DFT results

PBEsol predicts that ErLuNi2Ga4 intermetallic [Amm2] has a volume of 16.3 Å³ per atom.
r²SCAN gives CmSe2 [Fm-3m] a volume of 27.3 Å³ per atom.
PBEsol predicts that TaNb2Co2Al7 intermetallic [Cm] has an energy of formation of -0.24 eV per atom.
PET-MAD-S 1.6 (machine-learned potential) predicts that HgCd2SnS4 [Cmmm] has a volume of 21.2 Å³ per atom.
PBEsol gives Sr2RhPtSi2 [P-4m2] a density of states within about 0.2 eV of the Fermi level of 0.382 states/eV per atom.
MS1 gives Si2C3 [Imma] (remark: doubtful: the k-mesh, or the interpolation on it, may be too coarse) a density of states within about 0.2 eV of the Fermi level of 0.189 states/eV per atom.
HSE06 predicts that the platinum nickel fluoride PtNiF2 [R-3m] (+3.6% equibiaxial strain in (0001)) has a calculated band gap of 0.00 eV.
MACE-MPA-0 (machine-learned potential) gives the sodium mercury gallium oxide NaHg2GaO4 [I-42m] a lowest optical phonon at the zone centre (negative if imaginary) of 33.95 cm⁻¹.
PET-OMAD-S (machine-learned potential) predicts that Ag3Pd2Sn intermetallic [C2] (under 7.5 GPa pressure) has a volume of 15.7 Å³ per atom.
HSE06 predicts that the gold silicide AuSi2 [I4/mmm] (remark: doubtful: it includes the strain energy of another functional's geometry) has an energy of formation of 0.58 eV per atom.
PBEsol gives the zirconium tin nitride Zr3SnN [Cmcm] an elastic Debye temperature of 387.9 K.
SOGGA predicts that C8H6O4S2W [P-1] (under 1 GPa pressure) has a calculated band gap of 1.80 eV.